Simulation summary

Q: What does r²SCAN give for the 193Ir Mössbauer spectrum of CdIrAsO6 (P-31c)?
A: The nuclear quadrupole splitting of Ir is -0.95 mm/s, the iridium electric field gradient (V$_{zz}$) is -6.18 ×10²¹ V/m² and the Ir-site field-gradient asymmetry parameter is 0.00.

Task: estimate the r²SCAN+rVV10 result for the Mössbauer hyperfine parameters of 197Au in Fr$_{2}$Au$_{2}$P$_{2}$Se$_{6}$ (C2/m).
Answer: nuclear quadrupole splitting of Au -5.22 mm/s, gold electric field gradient (V$_{zz}$) -49.1 ×10²¹ V/m² and Au-site field-gradient asymmetry parameter 0.11

Q: What does r²SCAN give for the Mössbauer hyperfine parameters of 197Au in YZrAu$_{4}$Zn$_{2}$ (P4/mmm)?
A: The nuclear quadrupole splitting of Au is -0.31 mm/s, the gold electric field gradient (V$_{zz}$) is -2.80 ×10²¹ V/m² and the Au-site field-gradient asymmetry parameter is 0.52.

Task: estimate the r²SCAN result for the Mössbauer hyperfine parameters of 197Au in Pt$_{8}$Cu$_{2}$Au (C2/m).
Answer: nuclear quadrupole splitting of Au -0.28 mm/s, gold electric field gradient (V$_{zz}$) -2.59 ×10²¹ V/m² and Au-site field-gradient asymmetry parameter 0.10